Calculated properties

With r2SCANh, we obtain for MoPt₈Ba₈Te₇O₄₈ (space group P312, No. 149) a calculated band gap of 2.82 eV.